{"compound": "reaction Au(NH3)(g) + e⁻ → Au⁻(g) + NH3⁺(g) + e⁻", "method": "B2GP-PLYP-D3(BJ)//ωB97X-D3(BJ)", "remark": "not checked against measurements", "thermochemical threshold energy at 0 K [eV]": 8.43}
{"compound": "gas-phase dissociative ionization e⁻ + PGMEA → CH3OCH2CHCH3 + OAc⁺ (rearranged) + 2 e⁻", "system": "parent molecule: 1-methoxy-2-propyl acetate", "method": "PBE0-D3(BJ)//ωB97X-D3(BJ)", "thermochemical threshold energy at 0 K [eV]": 11.44}
{"compound": "gas-phase negative ion formation via e⁻ + ZrCl4 → ZrCl3⁻ + Cl", "method": "ωB97M-V//ωB97X-D3(BJ)", "remark": "not checked against measurements; a ground state's spin is unsure", "thermochemical threshold energy at 0 K [eV]": 3.44}
{"compound": "gas-phase ion-pair formation e⁻ + Br2 → Br⁺ + Br⁻ + e⁻", "system": "parent molecule: bromine", "method": "B2GP-PLYP-D3(BJ)//ωB97X-D3(BJ)", "remark": "not checked against measurements", "thermochemical threshold energy at 0 K [eV]": 10.23}
{"compound": "the gas-phase dissociative ionization e⁻ + AlCl3(PMe3) → AlCl3⁺ + PMe3 + 2 e⁻", "method": "PBE0-D3(BJ)//ωB97X-D3(BJ)", "remark": "not checked against measurements", "thermochemical threshold energy at 0 K [eV]": 12.90}
{"compound": "gas-phase dissociative ionization e⁻ + BMeBr2 → BMeBr + Br⁺ + 2 e⁻", "method": "PBE0-D3(BJ)//ωB97X-D3(BJ)", "remark": "not checked against measurements", "thermochemical threshold energy at 0 K [eV]": 16.10}
{"compound": "dissociative ionization of gaseous SiClBr2 into SiClBr + Br⁺ + 2 e⁻ by electron impact", "method": "CCSD(T)//ωB97X-D3(BJ)", "remark": "not checked against measurements", "thermochemical threshold energy at 0 K [eV]": 13.76}
{"compound": "dissociative attachment process e + SbClBr → Cl⁻ + SbBr in the gas phase", "method": "ωB97M-V//ωB97X-D3(BJ)", "remark": "not checked against measurements", "thermochemical threshold energy at 0 K [eV]": -0.39}